Within r2SCAN+rVV10, a monoclinic Cs2HgSiTe4(223) slab (space group No. 15) (remark: perhaps lowered by a distortion) is found to have a surface energy σ of 0.27 J/m^2.